Calculated properties

We ran r²SCAN+rVV10//rev-vdW-DF2 on the decomposition of Si3H8* to SiH3SiH2SiH2* + H* over silicon-terminated Mo3Si(110) with preadsorbed iodine (5.9 atoms/nm²) (cell cross-section 1.35 nm^2) (remark: the same calculation in rev-vdW-DF2 missed its lab check on clean surfaces' barriers; the barrier may be far too high, as the top wasn't joined to the reactant; getting through the layer probably has a higher barrier; no saddle, as the path falls straight to the products) and found that its energy of the highest point on the proposed reaction path with respect to the isolated adsorbed products is 0.44 eV and its barrier along the proposed path, relative to the gas-phase reactant is 0.51 eV.